Computed values

Task: estimate the revPBE+D3(BJ) result for CsCl-type LaHg (Pm-3m).
Answer: density of states within about 0.2 eV of the Fermi level 1.395 states/eV per atom, mean Fermi velocity 3.342 10⁵ m/s, shear modulus (Hill average) 17.35 GPa, Young's modulus (Hill average) 47.02 GPa, elastic constant C11 63.66 GPa and elastic constant C12 49.44 GPa

Q: What does PBE give for a 2D form of vanadium diselenide (uniaxial strain ε_xx = -0.5%, x ∥ shortest lattice vector) (remark: not the ground state; doubtful)?
A: The density of states within about 0.2 eV of the Fermi level is 0.493 states/eV per atom, the spin polarisation near the Fermi level is -15.36 % and the largest spin moment on one atom is 0.729 μB.

Q: What does PBE give for ScTaNb2Mn2 (Imm2) (under biaxial strain of -2% in the (001) plane)?
A: The density of states within about 0.2 eV of the Fermi level is 0.708 states/eV per atom.

Q: What does PBEsol give for Ca2InN (Cmcm)?
A: The density of states within about 0.2 eV of the Fermi level is 0.305 states/eV per atom.